formula  space group  system  theory  result
C16H4Cl4N4  P-1, No. 2  under an applied pressure of 1 GPa  HSE06+D3  longest distance from Cl to its first shell of neighbours 1.702 Å; change in volume -7.502 %
Ge4Zn2O4Br3Cl  P1  at 2 GPa  r2SCAN+rVV10  longest distance from Cl to its first shell of neighbours 2.442 Å; change in volume -5.412 %
AsFCl2  Cm  at 4 GPa  rev-vdW-DF2  longest distance from Cl to its first shell of neighbours 2.271 Å; change in volume -20.24 %
Cl  Cmce, No. 64  -  HSE06+D3  longest distance from Cl to its first shell of neighbours 1.971 Å
C14H30Cl2N4O8  P1, No. 1  under an applied pressure of 4 GPa  rVV10  longest distance from Cl to its first shell of neighbours 1.495 Å; change in volume -12.62 %
CrSCl  Pmmn, No. 59  (001)-plane biaxial strain: +1%  rev-vdW-DF2  longest distance from Cl to its first shell of neighbours 2.365 Å; strain normal to the (001) plane -1.132 %
C2H6Cl5SeTa  Cmc21, No. 36  (001)-plane biaxial strain: -1%  HSE06+D3  longest distance from Cl to its first shell of neighbours 2.330 Å
H4CuO2Cl2  Pmna, No. 53  under an applied pressure of 7.5 GPa  r2SCAN+D3(BJ)  longest distance from Cl to its first shell of neighbours 2.285 Å; change in volume -16.30 %
C18H16Cl2N4Pd  P-1, No. 2  under an applied pressure of 1.5 GPa  HSE06+D3  longest distance from Cl to its first shell of neighbours 2.290 Å; change in volume -8.966 %
GaSCl  Amm2, No. 38  (001)-plane biaxial strain: +0.75%  HSE06+D3  longest distance from Cl to its first shell of neighbours 2.123 Å; strain normal to the (001) plane -0.141 %